First-principles data

Calculations on an O atom (bonded to 2 Ga and 1 Zn; 2.06 Å from the defect) at interstitial H (charge +1; as a hydroxyl; nearest metals Ga at 2.4 Å, Zn at 2.5 Å, Ga at 3.0 Å, Ga at 3.1 Å and Ga at 3.2 Å) in amorphous gallium zinc oxide with an atomic Ga:Zn ratio of 5:1 with HSE06 on r2SCAN geometries (remark: such values missed their lab check; a learned potential made the glass) yield a quadrupole coupling C_Q of ¹⁷O of 3.69 MHz.
Calculations on an O atom (bonded to 1 In, 1 Ga and 2 Zn at 1.96 to 2.13 Å) in amorphous In-Ga-Zn oxide (In:Ga:Zn = 1:3:6) (defect-free, quenched sample 5) with r2SCAN (remark: such values missed their lab check; a learned potential made the glass) yield a quadrupole coupling C_Q of ¹⁷O of 2.19 MHz and a field-gradient asymmetry η of 0.60.
Calculations on an O atom (bonded to 1 Ga and 2 Zn; 2.52 Å from the defect) at interstitial H (charge -1; as H on metal; nearest metals Ga at 1.6 Å, Zn at 2.2 Å, Ga at 2.5 Å, Zn at 2.9 Å and Zn at 3.0 Å) in amorphous gallium zinc oxide with an atomic Ga:Zn ratio of 1:1 with r2SCAN (remark: such values missed their lab check; a learned potential made the glass; usually not the lowest form at this charge) yield a quadrupole coupling C_Q of ¹⁷O of -3.62 MHz and a field-gradient asymmetry η of 0.85.
With r2SCAN, we obtain for an O atom (bonded to 1 In, 1 Ga and 1 Zn; 1.80 Å from the defect) at interstitial H (charge -1; as a hydroxyl; nearest metals Zn at 2.4 Å, In at 2.5 Å, Zn at 2.6 Å, Zn at 3.0 Å and In at 3.0 Å) in amorphous In-Ga-Zn-O (In:Ga:Zn = 2:1:2) (remark: such values missed their lab check; a learned potential made the glass; it may ionize in a larger cell; metals trap two of the electrons, and in HSE06 such forms are almost never as stable as charge +1; includes a lasting rearrangement of the glass) a quadrupole coupling C_Q of ¹⁷O of 3.73 MHz and a field-gradient asymmetry η of 0.28.
With LAK on r2SCAN geometries, we obtain for an O atom (bonded to 2 In and 1 Zn; 3.46 Å from the defect) at an O vacancy (charge +2; the missing O was bonded to 4 In; nearest metals In at 2.3 Å, In at 2.7 Å, In at 2.7 Å, In at 2.8 Å and In at 3.4 Å) in amorphous indium zinc oxide with an atomic In:Zn ratio of 5:1 (remark: such values missed their lab check; a learned potential made the glass) a quadrupole coupling C_Q of ¹⁷O of 4.19 MHz.
With HSE06 on r2SCAN geometries, we obtain for an O atom (bonded to 1 In and 2 Ga; 1.63 Å from the defect) at interstitial H (charge -1; as a hydroxyl; nearest metals Ga at 2.3 Å, Ga at 2.6 Å, In at 2.6 Å, Ga at 2.6 Å and In at 2.7 Å) in amorphous indium gallium oxide with an atomic In:Ga ratio of 1:1 (remark: such values missed their lab check; a learned potential made the glass; metals trap two of the electrons, and in HSE06 such forms are almost never as stable as charge +1; includes a lasting rearrangement of the glass) a quadrupole coupling C_Q of ¹⁷O of 3.24 MHz.
Calculations on an O atom (bonded to 2 Ga and 1 Zn at 1.81 to 1.95 Å) in amorphous gallium zinc oxide with an atomic Ga:Zn ratio of 2:1 (pristine, quenched model 6) with HSE06 on r2SCAN geometries (remark: such values missed their lab check; a learned potential made the glass) yield a quadrupole coupling C_Q of ¹⁷O of 5.62 MHz.
Calculations on an O atom (neighbours Zn at 1.90 Å (which has 4 O), Ga at 1.91 Å (5 O), In at 2.16 Å (5 O); 2.44 Å from the defect) at interstitial H (charge -1; as H on metal; nearest metals In at 1.9 Å, Ga at 1.9 Å, Zn at 2.0 Å, Ga at 3.1 Å and Ga at 3.3 Å) in amorphous In-Ga-Zn-O (In:Ga:Zn = 1:3:2) with HSE06 on r2SCAN geometries (remark: such values missed their lab check; a learned potential made the glass; usually not the lowest form at this charge) yield a quadrupole coupling C_Q of ¹⁷O of 4.21 MHz and a field-gradient asymmetry η of 0.34.
With LAK on r2SCAN geometries, we obtain for an O atom (bonded to 1 In, 1 Ga and 1 Zn; 3.92 Å from the defect) at an O vacancy (charge 0; the missing O was bonded to 2 In and 2 Zn; nearest metals In at 1.7 Å, Zn at 1.7 Å, In at 2.4 Å, Zn at 2.7 Å and Zn at 3.1 Å) in amorphous In-Ga-Zn-O (In:Ga:Zn = 5:1:6) (remark: such values missed their lab check; a learned potential made the glass) a quadrupole coupling C_Q of ¹⁷O of 4.59 MHz.
With HSE06 on r2SCAN geometries, we obtain for an O atom (bonded to 2 Ga at 1.83 to 1.88 Å) in amorphous In-Ga-Zn-O (In:Ga:Zn = 1:4:1) (pristine, quenched model 7) (remark: such values missed their lab check; a learned potential made the glass) a quadrupole coupling C_Q of ¹⁷O of 6.49 MHz.
With LAK on r2SCAN geometries, we obtain for an O atom (bonded to 1 In, 2 Ga and 1 Zn; 2.86 Å from the defect) at interstitial H (charge -1; as a hydroxyl; nearest metals Ga at 2.3 Å, In at 2.8 Å, In at 2.8 Å, In at 2.9 Å and Ga at 2.9 Å) in amorphous In-Ga-Zn oxide (In:Ga:Zn = 2:3:1) (remark: such values missed their lab check; a learned potential made the glass; metals trap two of the electrons, and in HSE06 such forms are almost never as stable as charge +1; includes a lasting rearrangement of the glass) a quadrupole coupling C_Q of ¹⁷O of 2.65 MHz.
With LAK on r2SCAN geometries, we obtain for an O atom (bonded to 1 In and 3 Zn; 2.90 Å from the defect) at an O vacancy holding one H (charge -1; as H on metal; the missing O was bonded to 4 Zn; nearest metals Zn at 1.9 Å, Zn at 1.9 Å, Zn at 2.0 Å, Zn at 2.5 Å and In at 3.0 Å) in amorphous indium zinc oxide with an atomic In:Zn ratio of 1:5 (remark: such values missed their lab check; a learned potential made the glass; it may ionize in a larger cell; metals trap two of the electrons, and in HSE06 such forms are almost never as stable as charge +1) a quadrupole coupling C_Q of ¹⁷O of 3.09 MHz.